crystal & space group & case & functional & E$_{surf}$ [J m⁻²] \\
\hline
MgMnAl$_2$ intermetallic & #129 & (001) surface & r2SCAN meta-GGA & 0.82 \\
SrCa$_2$Ti$_2$O$_7$ (strontium calcium titanium oxide) & #36 & (001) surface & r2SCAN meta-GGA & 1.19 \\
TiZr$_2$HfC$_2$N$_2$(100) slab & #65 & - & DFT (PBEsol) & 1.65 \\
Na6LiAl3Ge2O12 & P1 & (011) surface & r2SCAN meta-GGA & 1.12 \\